{"compound": "an adlayer of dmbd on Al/Ru-terminated RuAl(110)", "system": "1.01 nm² cell, dmbd: 2,3-dimethylbutadiene", "method": "RPBE//rev-vdW-DF2", "remark": "not checked against measurements; a forced packing, past saturation", "average adsorption energy per adsorbate at a coverage of 3.9 nm⁻² (negative if bound) [eV]": 1.10}
{"compound": "COD overlayer on Rh(100)", "system": "1.82 nm² cell, cod: 1,5-cyclooctadiene", "method": "optB88-vdW//rev-vdW-DF2", "remark": "not checked against measurements", "average adsorption energy per adsorbate at a coverage of 0.6 nm⁻² (negative if bound) [eV]": -2.31, "average adsorption energy per adsorbate at a coverage of 1.1 nm⁻² (negative if bound) [eV]": -2.28, "average adsorption energy per adsorbate at a coverage of 1.7 nm⁻² (negative if bound) [eV]": -2.11, "average adsorption energy per adsorbate at a coverage of 2.2 nm⁻² (negative if bound) [eV]": -1.99, "average adsorption energy per adsorbate at a coverage of 2.8 nm⁻² (negative if bound) [eV]": -1.88, "average adsorption energy per adsorbate at a coverage of 3.9 nm⁻² (negative if bound) [eV]": -1.38}